Computed values

| compound | case | method | remark | result |
|---|---|---|---|---|
| gaseous W(NtBu)2(NMe2) | name: bis(tert-butylimido)(dimethylamido)tungsten | binary-encounter-Bethe (BEB) theory on Hartree-Fock orbitals with an ωB97M-V threshold | not checked against measurements; Hartree-Fock's electronic state may differ from DFT's | maximum total electron ionization cross section σ_max 37.0 Å²; electron energy at the peak of the ionisation cross section 76 eV |
| reaction cyclo[CH(Si)CHCHCHCH]* → (Cp)* + Si* on Si-terminated TiSi(210) (axes b < c < a) | - | harmonic transition-state theory on optB88-vdW//rev-vdW-DF2 | the same calculation in rev-vdW-DF2 missed its lab check on barriers; the saddle has no imaginary mode on a rigid slab; the saddle is mainly another motion than the bond's breaking | lg(k_fwd/s⁻¹) at 200 °C 7.8; lg(k_fwd/s⁻¹) at 300 °C 8.7; lg(k_fwd/s⁻¹) at 400 °C 9.4; log10 of the reverse rate constant in s⁻¹ at 300 °C, per site at unit coverages 3.0 |
| OH-terminated disordered RuO2 layer on Ru(0001) at 3.8 OH/nm², modelling native ruthenium oxide | reaction AcOH → OAc* + H* (by O-H scission; AcOH = acetic acid), 1.57 nm² cell | r2SCAN+rVV10 | not checked against measurements; one patch of a glass that a learned potential made | reaction energy to the adsorbed products, relative to the separated reactants -1.51 eV |
| the reaction SiHBr3* → SiHBr2* + Br* on Mo(110) | - | rev-vdW-DF2 | this method missed its lab check; it probably has a faster way to split | activation barrier relative to the adsorbed reactant 0.00 eV; transition-state energy relative to the gas-phase reactant -1.01 eV |